Simulation summary

At the r²SCAN, harmonic level, F6 Pd1 Zn1 (space group R-3, No. 148) shows a root-mean-square displacement of F along one axis at 298 K by r2SCAN of 0.113 Å.